First-principles data

We ran hybrid DFT (HSE06) on HgReF6 (No. 148) and found that its maximum spin magnetic moment on a single atom is 1.039 μ_B.